Calculated properties

Compound & Symmetry & System & Theory & Remark & γ (relative to bulk and molecular H$_{2}$) [J/m^2] \\
\hline
cubic diamond (C) & - & (111) surface, 16.5 Å thick hydrogen-passivated film & r2SCAN & - & -0.953 \\
SnGe & Pmma & (001) surface, 6.2 Å film, hydrogen-capped & PET-OMat-S (machine-learned potential) & - & 0.676 \\
zinc-blende SiGe & - & (110) surface, 15.9 Å thick hydrogen-passivated film & PBE & - & 0.262 \\
Ge & P4$_{3}$2$_{1}$2, no. 96 & (001) surface, 8.9 Å thick hydrogen-passivated film & PBE+rVV10L & doubtful: it includes the strain energy of another functional's geometry & 0.636 \\
Sn$_{2}$GeSi & C2/m, no. 12 & (001) surface, 15.0 Å thick hydrogen-passivated film & PBE & - & 0.699 \\
Si2GeSn & P3m1 & (11-20) surface, 4.1 Å film, hydrogen-capped & r2SCAN & - & 0.207 \\
4H-SiC & P63mc & (10-10) surface, 5.3 Å film, hydrogen-capped & LDA & doubtful: it includes the strain energy of another functional's geometry & -0.153 \\
SiSn & Imm2 & (010) surface, 7.4 Å film, hydrogen-capped & PET-OMat-S (machine-learned potential) & - & 0.159 \\
GeSi$_{5}$ & P3m1, no. 156 & (11$\bar{2}$0) surface, 5.9 Å thick hydrogen-passivated film & PBE & - & 0.157 \\
SnSi$_{3}$ & P3m1, no. 156 & (11$\bar{2}$0) surface, 4.0 Å thick hydrogen-passivated film & LAK & doubtful: it includes the strain energy of another functional's geometry & 0.026 \\
Si-XII & - & (11$\bar{2}$0) surface, 11.7 Å thick hydrogen-passivated film & PET-OMAD-S (machine-learned potential) & - & 0.167 \\
GeSi$_{3}$ & R3m, no. 160 & (11$\bar{2}$0) surface, 7.8 Å thick hydrogen-passivated film & PBEsol & doubtful: it includes the strain energy of another functional's geometry & 0.206 \\
SnSi$_{2}$Ge$_{3}$ & Imm2, no. 44 & (010) surface, 6.1 Å thick hydrogen-passivated film & PBEsol & - & 0.265 \\
Ge2Si & Pmn21 & (100) surface, 5.9 Å film, hydrogen-capped & PET-OMAD-S+D3(BJ) (machine-learned potential) & - & 0.463 \\
SnGe$_{3}$ & R3m, no. 160 & (11$\bar{2}$0) surface, 4.2 Å thick hydrogen-passivated film & PBEsol & - & 0.350 \\
hexagonal diamond Sn & - & (0001) surface, 15.4 Å thick hydrogen-passivated film & PET-OMAD-S (machine-learned potential) & - & 0.412 \\